DFT results

tetragonal HfZr2N3 [I4/mmm]; r2SCAN (remark: doubtful: it includes the strain energy of another functional's geometry); formation energy: -1.99 eV atom⁻¹
GeO2 [Fm-3m]; r2SCAN; formation energy: -1.10 eV atom⁻¹; vs experiment: GeO2 (hexagonal, P3121): formation enthalpy -552.3 kJ/mol (298 K)